{"formula": "fcc Al Σ3(111)[1-10] symmetrical tilt grain boundary with Cu solute", "case": "one segregated atom for every 0.83 nm² of boundary", "xc": "DFT (r2SCAN)", "remark": "this method missed its lab check", "min E_seg vs. substitutional solute in bulk Al (E_seg < 0: segregation favored) [eV]": 0.01}